Simulation summary

compound  space group  method  heat of formation [eV/atom]
Al₄GeC₄  Pnnm, #58  r2SCAN  -0.04